Computed values

At the LDA level, GaAlP<sub>2</sub> (P3m1) (-2% biaxial strain in the (0001) plane) shows a hole mass (harmonic mean over directions) of 0.323 m_e, an energy relative to the unstrained cell of 10.72 meV/atom and a mean in-plane stress, positive in tension of -4.315 GPa.

According to HSE12, Mo<sub>16</sub>AgAu (C2/m) (+1.6% uniaxial strain along [100], other dimensions held) has a calculated band gap of 0.00 eV.

At the r2SCAN level, TaWMo<sub>2</sub>C<sub>4</sub> (P3m1) (at 3 GPa) shows a change in volume of -0.836 %.

According to HSE06, Yb<sub>2</sub>O<sub>2</sub>Te (P-3m1) (at 3 GPa) (remark: 4f levels left out) has a calculated smallest direct gap of 1.153 eV, a hole mass (harmonic mean over directions) of 0.324 m_e, a shear modulus (Hill average) of 73.87 GPa, a Young's modulus (Hill average) of 186.0 GPa, an elastic constant C11 of 212.4 GPa and an elastic constant C12 of 87.33 GPa.

According to BEEF-vdW, CuNi2IO6 (R3) has a density of states within about 0.2 eV of the Fermi level of 0.375 states/eV per atom, a spin polarisation near the Fermi level of -39.48 % and a largest spin moment on one atom of 1.551 μB.

According to HSE06, Ag2CuAl4 (R3m) has a calculated band gap of 0.00 eV.

According to r2SCAN+rVV10, Co<sub>6</sub>CuAg (Pmm2) (at 10 GPa) has a density of states within about 0.2 eV of the Fermi level of 0.655 states/eV per atom, a spin polarisation near the Fermi level of -58.45 % and a largest spin moment on one atom of 2.002 μB.

At the SevenNet-0 (machine-learned potential) level, Ba<sub>2</sub>Sr<sub>2</sub>Se<sub>3</sub>Te (Pmmm) (+1% biaxial strain in the (001) plane) shows an energy relative to the unstrained cell of 1.516 meV/atom and a mean in-plane stress, positive in tension of 0.665 GPa.

According to r2SCAN, La<sub>2</sub>Mg<sub>5</sub>Zn<sub>3</sub> (C2) (on the lattice of La2Zn3Ag5) has a mean distance to the nearest neighbour of 2.673 Å and a mean distance from the Mg site to its first shell of neighbours of 2.722 Å.

According to PBEsol+SOC, TiPd<sub>2</sub> (I4/mmm) has a density of states within about 0.2 eV of the Fermi level of 0.719 states/eV per atom and a mean Fermi velocity of 3.174 10⁵ m/s.

Experimentally, CdIn2S4 (Fd-3m) has a smallest direct gap of 2.5 eV (300 K, reflectivity). At the SCAN0 level, CdIn<sub>2</sub>S<sub>4</sub> (R-3m) shows a calculated smallest direct gap of 2.763 eV.

According to r2SCAN, MgCrGaO<sub>4</sub> (Imma) (remark: not the ground state) has an onset of strong absorption (10 per μm) of 4.762 eV, a reflectance at 589 nm of 12.37 %, a refractive index at 589 nm of 2.085, an extinction coefficient at 589 nm of 0.000, a refractive index at 193 nm of 2.124 and an extinction coefficient at 193 nm of 1.275.

According to PBEsol, Sc<sub>2</sub>Zn<sub>5</sub>Pb (Amm2) has a volume of 17.6 Å³/atom.

At the PBEsol level, CrNi<sub>3</sub>S<sub>4</sub> (P-43m) shows a volume of 16.8 Å³/atom.

At the PBEsol level, Ti2Ru6C (Fm-3m) (remark: doubtful: two programs disagree under PBEsol) shows a refractive index at 589 nm of 5.379, an extinction coefficient at 589 nm of 4.031 and an extinction coefficient at 193 nm of 2.365.

At the LDA level, Co<sub>3</sub>Ag<sub>2</sub>Cu<sub>2</sub> (I4mm) shows a density of states within about 0.2 eV of the Fermi level of 0.995 states/eV per atom, a spin polarisation near the Fermi level of -68.15 % and a largest spin moment on one atom of 1.635 μB.

At the r2SCAN level, HgZnSeTe (P1) (P1 order with 58% unlike pairs) shows a calculated band gap of 0.42 eV.

According to TM, Pb<sub>3</sub>Zn<sub>2</sub>S<sub>5</sub> (R3m) (remark: doubtful: it includes the strain energy of another functional's geometry) has an energy of formation of -0.58 eV/atom.

According to AM05, BAl<sub>6</sub>As<sub>6</sub>Sb (R3m) (remark: doubtful: it includes the strain energy of another functional's geometry) has an energy of formation of -0.20 eV/atom.

According to G0W0+BSE, AlBrF (P-1) has a binding energy of the lowest direct exciton of 0.780 eV, an energy of the lowest bright exciton of 4.499 eV and a refractive index at 589 nm with excitons of 1.946.

According to GFN1-xTB (tight binding), Nb<sub>7</sub>Pb (I4/mmm) has a volume of 19.7 Å³/atom.

According to r2SCAN+D3(BJ), Sc<sub>2</sub>Si<sub>4</sub>O<sub>11</sub> (P-1) has a lattice constant a of 5.288 Å, a lattice constant b of 5.293 Å, a lattice constant c of 9.826 Å, a density of 2.588 g/cm³, a mean distance to the nearest neighbour of 1.665 Å and a shortest distance from O to its first shell of neighbours of 1.624 Å.

At the r2SCAN level, ZnGaSnBi<sub>3</sub> (Imm2) (+4.5% shear strain between [001] and [100]) shows a density of states within about 0.2 eV of the Fermi level of 0.112 states/eV per atom, an energy relative to the unstrained cell of 5.369 meV/atom and a shear stress of 1.132 GPa.

According to TPSS, rutile-type RuO<sub>2</sub> (+2.25% shear strain between [100] and [001]) has a density of states within about 0.2 eV of the Fermi level of 0.542 states/eV per atom.